DFT results

compound	method	remark	relative energy vs. the P3m1 polymorph [meV/atom]
B3 MgS	LDA	doubtful: it includes the strain energy of another functional's geometry	1.86